gas-phase reaction e + TiClBr3 → TiBr3 + Cl⁺ + 2e by PBE0-D3(BJ)//ωB97X-D3(BJ) (remark: not checked against measurements) → thermochemical reaction threshold ΔE(0 K) 16.77 eV
HfO2 in the tetragonal P42/nmc structure with Sr replacing 3.12% of the cations, charge-balanced by vacancies on 1.56% of the O sites, in-plane lattice fixed to the polar phase's (001) plane at -3% biaxial strain, most stable orientation of this phase, one Hf31SrO63 special quasirandom structure by PBEsol (remark: not checked against measurements; the tetragonal cell is distorted, and is tetragonal only on average) → smallest pseudocubic lattice constant 4.872 Å, intermediate axis length of the pseudocubic unit cell 5.083 Å, longest pseudocubic lattice parameter 5.245 Å
ZrO2 in the tetragonal P42/nmc structure with Ga replacing 6.25% of the cations, charge-balanced by vacancies on 1.56% of the O sites, in-plane lattice fixed to the polar phase's (001) plane at -2% biaxial strain, most stable orientation of this phase, one Zr30Ga2O63 special quasirandom structure by r²SCAN+rVV10 → average Bader charge per Ga atom 2.00 e, average Bader charge per Zr atom 2.69 e, average Bader charge per O atom -1.35 e
elementary step *AlH(Me-amd) → *AlH + *Me-amd on the Al/Sc termination of Al3Sc(111), Me-amd: N,N'-dimethylacetamidinate by optB88-vdW//rev-vdW-DF2 (remark: the same calculation in rev-vdW-DF2 missed its lab check; DFT didn't follow the whole path) → forward activation barrier from the adsorbed reactant 0.57 eV
Rh deposition on an Rh(111) substrate by thermal ALD with sequential exposures to Rh(CH2CHCH2)(CO)2 and then CH3CH(CH3)OH, doses: 10 Pa for 2 s then 100 Pa for 10 s, with 5 s purges by a mean-field microkinetic model on RPBE//rev-vdW-DF2 (worse than guessing on published processes) (remark: this model missed its lab check; the model has no sink for the precursor's carbon, so any that stays limits growth; no growth of Rh, with solid C favoured; that may be false, as this functional puts deposition too far uphill) → net Rh atom uptake per ALD cycle at 100 °C 0.00 atoms/nm²
gaseous BH2(OiPr), name: isopropoxyborane by ωB97M-V//ωB97X-D3(BJ) (remark: not checked against measurements) → vertical ionisation energy (VIE) 11.00 eV, adiabatic ionization energy 9.96 eV
first transition state in the aqueous cleavage of the Si-N bond of Si(NHSiH3)2F-NHSiH3 (a cluster model of silicon nitride) by HF with HCl, 3 further explicit waters, etchant at 1 mol/L, its parts already together, associative path; at this point: Si-F forms by B3LYP-D4/C-PCM → Si(central)–N(leaving) bond length 1.820 Å, absolute value of the imaginary frequency 71 1/cm, Si-F distance (forming bond) 2.744 Å, forming bond–leaving group bond angle 69 °
surface-bound CH3CH2CH3 on aluminum-terminated Al3Ti(110) by optB88-vdW//rev-vdW-DF2 (remark: the same calculation in rev-vdW-DF2 missed its lab check on binding energies) → ΔG_ads (harmonic approximation, 200 °C, 10 Pa) 0.72 eV, ΔG_ads (harmonic approximation, 300 °C, 10 Pa) 0.92 eV, ΔG_ads (harmonic approximation, 400 °C, 10 Pa) 1.13 eV
the gas-phase dissociative ionization e⁻ + SnH3Cl → SnH2Cl + H⁺ + 2 e⁻ by CCSD(T)//ωB97X-D3(BJ) (remark: not checked against measurements) → thermochemical reaction threshold ΔE(0 K) 16.77 eV
[SnCl2(OH)]⁻(aq), trigonal-pyramidal geometry, singlet state by B3LYP-D4/C-PCM with no outer waters → Sn–Cl bond distance 2.584 Å, Sn–O(hydroxide) bond distance 2.096 Å
the reaction cyclo[CCCHCHCH]* → CCHCHCHC* on Si-terminated TaSi2(10-12) by harmonic transition-state theory on optB88-vdW//rev-vdW-DF2 (remark: the same calculation in rev-vdW-DF2 missed its lab check on barriers; the surface itself rearranges) → base-10 logarithm of the forward reaction rate constant in s⁻¹ at 200 °C 3.1, base-10 logarithm of the forward reaction rate constant in s⁻¹ at 300 °C 5.1, base-10 logarithm of the forward reaction rate constant in s⁻¹ at 400 °C 6.5
Zn-Si codoped zincblende AlN with 25% and 25% of the cations replaced, respectively, zero stress, one Al24Zn12Si12N48 special quasirandom structure (SQS) by r²SCAN+rVV10 → average Bader charge per Al atom 2.50 e, average Bader charge per Si atom 3.14 e, average Bader charge per Zn atom 1.10 e, average Bader charge per N atom -2.31 e
an O vacancy in amorphous InGaZnO4 (cooled at 270 K/ps), 168-atom sample no. 5, Fermi level at the conduction band minimum, against ½O2 by HSE06 (remark: a learned potential made the glass; not checked against measurements; corrected for the glass's own relaxation) → lowest defect formation energy over all sites, charge state +2 2.48 eV
a-InGaZnO (In:Ga:Zn = 10:1:1), O atom (bonded to 4 In at 2.21 to 2.30 Å), no defects, quench #4 by HSE06 on r²SCAN geometries (remark: such values missed their lab check; a learned potential made the glass; the sign means little, as η is near 1) → nuclear quadrupole coupling constant C_Q of ¹⁷O 1.49 MHz
the gas-phase dissociative ionization e⁻ + ZrCp(NH2)2 → Zr(NH2)2 + Cp⁺ + 2 e⁻ by PBE0-D3(BJ)//ωB97X-D3(BJ) (remark: not checked against measurements; a ground state's spin is unsure) → thermochemical reaction threshold ΔE(0 K) 12.78 eV
gaseous MoCl(OH), name: chloro(hydroxo)molybdenum by ωB97M-V without VV10//ωB97X-D3(BJ) → μ_tot 2.66 D
diamond cubic Si (Fd-3m), interstitial Rh, in its lowest form at each charge by r2SCAN → (+/0) CTL above the VBM 0.01 eV, pressure coefficient of the energy separation from the VBM up to the (+1/0) level -7 meV/GPa, d[E_C − ε(+1/0)]/dP -11 meV/GPa
technetium–hafnium neutral-atom pair in isolation, pair energy minus the sum of the isolated-atom energies, lowest state found by scalar-relativistic ωB97M-V (remark: not checked against measurements) → pair interaction energy at an interatomic distance of 0.8 Å 599.8 eV, pair interaction energy at an interatomic distance of 0.9 Å 351.6 eV, pair interaction energy at an interatomic distance of 1 Å 207.6 eV
Al(CH3)2 adsorbed on the Cu(111) surface by rev-vdW-DF2 → shortest Al-Cu distance (adsorbate Al, surface Cu) 2.58 Å, Al–C bond length in the adsorbate 1.98 Å, C–H bond length in the adsorbate 1.10 Å
the reaction CoCp2* → Co(Cp)* + (Cp)* on Al/Co-terminated CoAl(110) by rev-vdW-DF2 (remark: the saddle has no imaginary mode on a rigid slab; DFT didn't follow the whole path) → breaking Co-C bond distance at the TS 2.02 Å, Bader charge on the adsorbate in the transition state (net) -0.78 e, ZPE difference between transition state and initial state -0.02 eV
an isolated pair of neutral N and As atoms, lowest electronic state found, spin-unrestricted by scalar-relativistic r²SCAN → mean-square total spin ⟨S²⟩ at a distance of 0.9 Å 0.00, mean-square total spin ⟨S²⟩ at a distance of 1 Å 0.00, mean-square total spin ⟨S²⟩ at a distance of 1.1 Å 0.00, mean-square total spin ⟨S²⟩ at a distance of 1.2 Å 0.00, mean-square total spin ⟨S²⟩ at a distance of 1.3 Å 0.00, mean-square total spin ⟨S²⟩ at a distance of 1.4 Å 0.00
the reaction Mo(NH2)I2* → MoI2* + NH2* on Mo/N-terminated β-Mo2N(001) by harmonic transition-state theory on r²SCAN+rVV10//rev-vdW-DF2 (remark: the same calculation in rev-vdW-DF2 missed its lab check on barriers; the program warned about an electronic state; the barrier may be far too high, as the path may not begin at the reactant's lowest pose) → base-10 logarithm of the forward reaction rate constant in s⁻¹ at 200 °C 4.6, base-10 logarithm of the forward reaction rate constant in s⁻¹ at 300 °C 6.2, base-10 logarithm of the forward reaction rate constant in s⁻¹ at 400 °C 7.3, lg(k_rev/s⁻¹) at 300 °C, site-normalised, unit coverages 9.5
amorphous Si3N4 with 4.3 NH2 and 4.3 NH per nm², surface N atom (bonded to H and Si, and to C of the adsorbate; 0.3 Å below the adsorbate-free surface's top heavy atom) beside reacted W(CO)6 (inserted into a surface Si-N bond), coverage 0.86 per nm² by PBEsol ΔSCF on r²SCAN+rVV10 geometries (remark: its lab check passed, but had no case like this; one small patch, and a learned potential made the glass; the surface is metastable, as it has a lower form; other products may be lower) → N 1s BE (vs. E_vac of the adsorbate-free surface, one-point calibration to experiment) 402.84 eV, N 1s chemical shift referenced to the substrate's own N 1s line 1.67 eV
an adatom of Si on free-standing monolayer 2H-MoS2 by HSE06 (remark: such sites, shapes and spins missed their lab check) → net spin magnetic moment (q = -1) 1 μ_B, Si–S bond length to the nearest neighbor (q = -1) 2.22 Å, height of the Si atom above the outermost atomic plane (q = -1) 1.76 Å, Bader charge of the Si atom in charge state -1 0.81 e